Simulation summary

r²SCAN gives monoclinic TaMn2Pt8 (C2/m) a 5d orbital population per Ta atom (occupied states) of 3.8, a centre of gravity of the occupied Ta 5d states with respect to the Fermi energy of -3.82 eV, a 3d orbital population per Mn atom (occupied states) of 5.5, a centre of gravity of the occupied Mn 3d states with respect to the Fermi energy of -3.10 eV, a 5d orbital population per Pt atom (occupied states) of 9.0 and a centre of gravity of the occupied Pt 5d states with respect to the Fermi energy of -3.58 eV.

r2SCAN+rVV10 gives tetragonal Ag2ZnAlSe4 (I-4) a 4d orbital population per Ag atom (occupied states) of 9.8, a centre of gravity of the occupied Ag 4d states with respect to the Fermi energy of -3.36 eV, a 3d orbital population per Zn atom (occupied states) of 10, a centre of gravity of the occupied Zn 3d states with respect to the Fermi energy of -6.55 eV, a 3p orbital population per Al atom (occupied states) of 1.7 and a 4p orbital population per Se atom (occupied states) of 4.8.

r2SCAN+U predicts that trigonal NaMgVCl6 (P-31c) has a 3d orbital population per V atom (occupied states) of 3.3, a centre of gravity of the occupied V 3d states with respect to the top of the valence band of -1.86 eV, a 3p orbital population per Cl atom (occupied states) of 5.6 and a centre of gravity of the occupied Cl 3p states with respect to the top of the valence band of -2.36 eV.

r²SCAN gives BaCu4SnP2 (P4/mmm) a 5p orbital population per Ba atom (occupied states) of 6.0, a centre of gravity of the occupied Ba 5p states with respect to the Fermi energy of -13.70 eV, a 3d orbital population per Cu atom (occupied states) of 9.7, a centre of gravity of the occupied Cu 3d states with respect to the Fermi energy of -3.30 eV, a 5s orbital population per Sn atom (occupied states) of 1.6 and a centre of gravity of the occupied Sn 5s states with respect to the Fermi energy of -7.54 eV.

r²SCAN predicts that orthorhombic HfV3B4 (Pmm2) has a 5d orbital population per Hf atom (occupied states) of 3.1, a centre of gravity of the occupied Hf 5d states with respect to the Fermi energy of -2.75 eV, a 3d orbital population per V atom (occupied states) of 3.9, a centre of gravity of the occupied V 3d states with respect to the Fermi energy of -2.07 eV, a 2p orbital population per B atom (occupied states) of 2.6 and a centre of gravity of the occupied B 2p states with respect to the Fermi energy of -4.13 eV.

r2SCAN+rVV10 gives monoclinic K3TlCe2S6 (C2/m) a 4f orbital population per Ce atom (occupied states) of 1.0, a centre of gravity of the occupied Ce 4f states with respect to the top of the valence band of -1.42 eV, a 3p orbital population per S atom (occupied states) of 4.7 and a centre of gravity of the occupied S 3p states with respect to the top of the valence band of -2.02 eV.

r²SCAN predicts that ScRh3O6 (Cmmm) has a 3d orbital population per Sc atom (occupied states) of 1.1, a centre of gravity of the occupied Sc 3d states with respect to the Fermi energy of -4.24 eV, a 4d orbital population per Rh atom (occupied states) of 7.3, a centre of gravity of the occupied Rh 4d states with respect to the Fermi energy of -2.37 eV, a 2p orbital population per O atom (occupied states) of 4.9 and a centre of gravity of the occupied O 2p states with respect to the Fermi energy of -4.44 eV.

r²SCAN gives orthorhombic Pt13Ag3 (Amm2) a 5d orbital population per Pt atom (occupied states) of 9.0, a centre of gravity of the occupied Pt 5d states with respect to the Fermi energy of -3.12 eV, a 4d orbital population per Ag atom (occupied states) of 9.8 and a centre of gravity of the occupied Ag 4d states with respect to the Fermi energy of -4.38 eV.

r2SCAN+rVV10 gives tetragonal LaBi2Cu2O4S2 (I4/mmm) a 5d orbital population per La atom (occupied states) of 1.1, a centre of gravity of the occupied La 5d states with respect to the Fermi energy of -3.77 eV, a 4f orbital population per La atom (occupied states) of 0.2, a centre of gravity of the occupied La 4f states with respect to the Fermi energy of -2.52 eV, a 6s orbital population per Bi atom (occupied states) of 1.7 and a centre of gravity of the occupied Bi 6s states with respect to the Fermi energy of -9.32 eV.

r2SCAN+rVV10 gives C15H7BBr4F2N2 (C2/c) a 2p orbital population per N atom (occupied states) of 3.5, a centre of gravity of the occupied N 2p states with respect to the top of the valence band of -5.98 eV, a 4p orbital population per Br atom (occupied states) of 5.0, a centre of gravity of the occupied Br 4p states with respect to the top of the valence band of -3.04 eV, a 2p orbital population per F atom (occupied states) of 5.5 and a centre of gravity of the occupied F 2p states with respect to the top of the valence band of -4.90 eV.

r²SCAN predicts that monoclinic ZnAl2SiO6 (C2/c) has a 2p orbital population per O atom (occupied states) of 5.3 and a centre of gravity of the occupied O 2p states with respect to the top of the valence band of -2.44 eV.

r²SCAN predicts that LaMg2AgAu4 (R-3m) has a 5d orbital population per Au atom (occupied states) of 9.7 and a centre of gravity of the occupied Au 5d states with respect to the Fermi energy of -4.80 eV.

r²SCAN gives monoclinic Al4TiO8 (C2/m) a 3p orbital population per Al atom (occupied states) of 0.6, a centre of gravity of the occupied Al 3p states with respect to the top of the valence band of -3.93 eV, a 3d orbital population per Ti atom (occupied states) of 1.9, a centre of gravity of the occupied Ti 3d states with respect to the top of the valence band of -3.33 eV, a 2p orbital population per O atom (occupied states) of 5.1 and a centre of gravity of the occupied O 2p states with respect to the top of the valence band of -2.77 eV.

r²SCAN predicts that tetragonal Y3PdGa12 (P4/mmm) has a 4p orbital population per Ga atom (occupied states) of 1.9 and a centre of gravity of the occupied Ga 4p states with respect to the Fermi energy of -3.58 eV.

r2SCAN+U gives tetragonal KCuCl2F (I4/mcm) a 3p orbital population per K atom (occupied states) of 6.0, a centre of gravity of the occupied K 3p states with respect to the top of the valence band of -11.52 eV, a 3d orbital population per Cu atom (occupied states) of 9.2, a centre of gravity of the occupied Cu 3d states with respect to the top of the valence band of -3.48 eV, a 3p orbital population per Cl atom (occupied states) of 5.7 and a centre of gravity of the occupied Cl 3p states with respect to the top of the valence band of -1.52 eV.

r²SCAN gives tetragonal LaNiSi (I41md) a 5d orbital population per La atom (occupied states) of 2.2, a centre of gravity of the occupied La 5d states with respect to the Fermi energy of -2.44 eV, a 4f orbital population per La atom (occupied states) of 0.2, a centre of gravity of the occupied La 4f states with respect to the Fermi energy of -1.56 eV, a 3d orbital population per Ni atom (occupied states) of 8.9 and a centre of gravity of the occupied Ni 3d states with respect to the Fermi energy of -1.89 eV.

r²SCAN gives Ti4InBiN2 (P-6m2) a 6s orbital population per Bi atom (occupied states) of 1.7, a centre of gravity of the occupied Bi 6s states with respect to the Fermi energy of -11.99 eV, a 6p orbital population per Bi atom (occupied states) of 3.3, a centre of gravity of the occupied Bi 6p states with respect to the Fermi energy of -3.96 eV, a 2p orbital population per N atom (occupied states) of 4.1 and a centre of gravity of the occupied N 2p states with respect to the Fermi energy of -5.54 eV.

r2SCAN+U gives monoclinic Rb2Pu2O7 (P21/c) a 2p orbital population per O atom (occupied states) of 4.5 and a centre of gravity of the occupied O 2p states with respect to the top of the valence band of -2.68 eV.

r2SCAN+rVV10 predicts that tetragonal In2GaBi (P4/mmm) has a 5s orbital population per In atom (occupied states) of 1.3, a centre of gravity of the occupied In 5s states with respect to the Fermi energy of -4.47 eV, a 5p orbital population per In atom (occupied states) of 1.6, a 4s orbital population per Ga atom (occupied states) of 1.4, a centre of gravity of the occupied Ga 4s states with respect to the Fermi energy of -5.23 eV and a 4p orbital population per Ga atom (occupied states) of 1.8.

r²SCAN gives monoclinic Na2AcIrO6 (P21/c) a 6d orbital population per Ac atom (occupied states) of 1.1, a centre of gravity of the occupied Ac 6d states with respect to the top of the valence band of -3.06 eV, a 5f orbital population per Ac atom (occupied states) of 0.5, a centre of gravity of the occupied Ac 5f states with respect to the top of the valence band of -2.43 eV, a 5d orbital population per Ir atom (occupied states) of 5.8 and a centre of gravity of the occupied Ir 5d states with respect to the top of the valence band of -5.61 eV.

r²SCAN predicts that orthorhombic Nb3Rh4Zn (Pmma) has a 4d orbital population per Nb atom (occupied states) of 4.2, a centre of gravity of the occupied Nb 4d states with respect to the Fermi energy of -2.76 eV, a 4d orbital population per Rh atom (occupied states) of 8.3, a centre of gravity of the occupied Rh 4d states with respect to the Fermi energy of -3.05 eV, a 3d orbital population per Zn atom (occupied states) of 9.9 and a centre of gravity of the occupied Zn 3d states with respect to the Fermi energy of -7.43 eV.

r²SCAN predicts that tetragonal Y2Pd3CuSi4 (P-4m2) has a 4d orbital population per Y atom (occupied states) of 2.1, a centre of gravity of the occupied Y 4d states with respect to the Fermi energy of -2.61 eV, a 4d orbital population per Pd atom (occupied states) of 9.2, a centre of gravity of the occupied Pd 4d states with respect to the Fermi energy of -4.45 eV, a 3d orbital population per Cu atom (occupied states) of 9.7 and a centre of gravity of the occupied Cu 3d states with respect to the Fermi energy of -3.49 eV.

r²SCAN gives monoclinic La2MgPt2Al3 (Cm) a 3p orbital population per Al atom (occupied states) of 2.2 and a centre of gravity of the occupied Al 3p states with respect to the Fermi energy of -2.71 eV.

r²SCAN gives hexagonal La2Mg3Zn3Ge3 (P-62m) a 5d orbital population per La atom (occupied states) of 2.5, a centre of gravity of the occupied La 5d states with respect to the Fermi energy of -2.54 eV, a 4f orbital population per La atom (occupied states) of 0.2, a centre of gravity of the occupied La 4f states with respect to the Fermi energy of -1.75 eV, a 3d orbital population per Zn atom (occupied states) of 10 and a centre of gravity of the occupied Zn 3d states with respect to the Fermi energy of -7.88 eV.